Simulation summary

## silanol-terminated SiO₂(101) in the α-cristobalite structure, α_OH = 4.9 OH/nm² (single silanols only), reaction O-HfCl3* + Me2NNH2 → O-HfCl2(NHNMe2)* + HCl (co-reactant's ligand exchange; following O-H* + HfCl4 → O-HfCl3* + HCl; the grafted Hf is bonded to one O and one OH of the surface), in-plane supercell area 1.63 nm²
r²SCAN+rVV10 results
remark: not checked against measurements
energy of adsorption before reaction, with negative values for bound states: -1.22 eV
energy change on going from the separated reactants to the separated products: 0.20 eV
pre-desorption reaction energy, from separated reactants to adsorbed products: -0.21 eV
desorption energy of the gaseous product: 0.42 eV

## CH3CH(CH3)NH adsorbed on Si-terminated NiSi2(111)
rev-vdW-DF2 results
net Bader charge of the adsorbate: -0.72 e
ΔWF on adsorption, 1.15 nm² per adsorbate: -0.41 eV
largest harmonic frequency of the adsorbed species: 3429 cm-1

## Ti(HN(CH3)2)(N(CH3)2)N adsorbed on N/Ti-terminated TiN(100)
RPBE//rev-vdW-DF2 results
remark: the same calculation in rev-vdW-DF2 missed its lab check
reaction energy to form it from solid titanium and gaseous CH₄, NH₃ and H₂: 3.95 eV

## HfSi₂ (hafnium disilicide) [Cmcm], Hf_Si defect, Wyckoff multiplicity 4, site symmetry m2m, lowest such form found
PBEsol + dilute-defect thermodynamics with r²SCAN vibrations results
remark: not checked against measurements
base-10 logarithm of the equilibrium number of defects per lattice site at 400 °C in the stoichiometric compound: -22.9
log10 c_eq (per lattice site) at 400 °C, Hf-rich by 0.2 at.%: -9.6
log10 c_eq (per lattice site) at 400 °C, Si-rich by 0.2 at.%: -29.6

## Hf_Zr at the 180° domain wall on (100) in polar orthorhombic ZrO₂ (space group Pca2_1), with the tetragonal pattern reversed and the polar layers in register, charge 0, defect at (0, 0, 0) of the non-polar parent's cell, one defect per 51 Å² of wall
r²SCAN+rVV10 results
distance from Hf to its nearest bonded neighbour at the lowest-energy domain-wall site: 2.04 Å
Bader charge on Hf at the lowest-energy domain-wall site: 2.73 e
shortest bond distance around Hf in the more stable domain: 2.03 Å
Bader atomic charge of Hf in the domain where it is most stable: 2.73 e

## amorphous In-Ga-Zn oxide (In:Ga:Zn = 4:1:1), O atom (neighbours Ga at 1.91 Å (which has 3 O), In at 2.20 Å (6 O), In at 2.22 Å (5 O), In at 2.31 Å (6 O); 2.61 Å from the defect) at an O vacancy holding one H (charge -1; as H on metal; the missing O was bonded to 2 In and 1 Ga; nearest metals In at 1.7 Å, In at 1.8 Å, In at 2.1 Å, In at 3.0 Å and In at 3.6 Å)
HSE06 on r²SCAN geometries results
remark: such values missed their lab check; a learned potential made the glass; it may ionize in a larger cell; metals trap two of the electrons, and in HSE06 such forms are almost never as stable as charge +1
NQCC C_Q for ¹⁷O: -1.04 MHz
asymmetry parameter of the nuclear quadrupole interaction: 0.68

## wurtzite cadmium sulfide [P6₃mc], Sn_Cd defect
r²SCAN+rVV10 results
QTAIM charge of the Sn atom with the defect in the +2 charge state: 1.65 e
QTAIM charge of the Sn atom with the defect in the +1 charge state: 1.30 e
QTAIM charge of the Sn atom with the defect in the 0 charge state: 1.07 e

## C₂H₆ on clean Mo(110), undissociated, 0.89 molecules/nm²
r²SCAN+rVV10 results
shortest H-Mo bond length between adsorbate and surface: 2.39 Å
largest adsorption-induced change in C-H bond length: 0.017 Å
largest change in C-C bond length on adsorption: -0.007 Å

## amorphous form of InGaZnO₄, In atom (with a share of the trapped electrons; neighbours O at 2.14, 2.19 and 2.25 Å; nearest metal In at 2.97 Å; 1.51 Å from the defect) at an O vacancy (charge 0; the missing O was bonded to 3 In and 1 Ga; nearest metals In at 1.5 Å, In at 2.1 Å, Ga at 2.5 Å, In at 2.8 Å and Ga at 3.5 Å)
LAK ΔSCF on r²SCAN geometries results
remark: not checked against measurements; a learned potential made the glass
ΔE_B(In 3d) with respect to the pristine-film In average: -0.50 eV

## wz-Al₀.₇₅Sc₀.₂₅N with a cation-site B concentration of 8.33%, relaxed lattice parameters and positions (zero stress), one Al₃₂Sc₁₂B₄N₄₈ SQS, no configurational averaging
r2SCAN meta-GGA results
remark: the same calculation in r2SCAN+rVV10 missed its lab check
electromechanical coupling coefficient k_t²: 14.8 %

## gaseous LaI2(OH), name: hydroxodiiodolanthanum
B2GP-PLYP-D3(BJ)//ωB97X-D3(BJ) results
remark: not checked against measurements
vertical ionization potential: 9.17 eV
adiabatic ionization energy (AIE) including structural rearrangement of the cation: 8.24 eV
adiabatic electron affinity: 1.28 eV

## 3C-SiC [F-43m], Sr on C's site, with the pure elements as reservoirs
rev-vdW-DF2 with HSE06 band edges results
remark: not converged with the cell's size; not checked against measurements
formation energy with the Fermi level at midgap: 9.74 eV
energetically most favorable charge state, Fermi level halfway between VBM and CBM: 2 e

## YAG (YAG), Sn_Y defect
DD-RSH-CAM results
nearest-neighbor Sn-O distance (charge state +1): 2.12 Å
off-center displacement of Sn (charge state +1): 0.01 Å
nearest-neighbor Sn-O distance (charge state -1): 2.43 Å
off-center displacement of Sn (charge state -1): 0.01 Å

## amorphous In-Ga-Zn oxide (In:Ga:Zn = 2:2:1), In atom (bonded to 6 O at 2.08 to 2.47 Å), defect-free, quenched sample 1
r2SCAN meta-GGA results
remark: such values missed their lab check, which had only other elements; a learned potential made the glass
quadrupole coupling constant C_Q of ¹¹⁵In: -179 MHz
asymmetry parameter of the nuclear quadrupole interaction: 0.72

## fluorinated m-HfO₂(-111) at a coverage of 18.3 F atoms nm⁻², C atom (bonded to H and 2 C) of intact adsorbed hexafluoroacetylacetone (enol), adsorbed at an areal density of 0.76/nm²
PBEsol ΔSCF on r²SCAN+rVV10 geometries results
remark: not checked against measurements; the surface is metastable, as it has a lower form; a bond of the surface opens
C 1s core-level shift (CLS) referenced to C bonded to H and 2 C atoms in gas-phase hexafluoroacetylacetone (Hhfac): -0.09 eV

## second intermediate that forms as H₂SO₄ cleaves the Si–N bond of an aqueous Si(NHSiH₃)₃-NH₂ cluster representing silicon nitride, 3 further explicit waters, etchant at 1 mol/L, its parts already together, associative path; at this point: adduct
B3LYP-D4/C-PCM results
length of the Si–N bond to the leaving group: 1.976 Å
length of the new Si-O bond: 1.813 Å
angle between the newly formed bond and the leaving-group bond: 173 °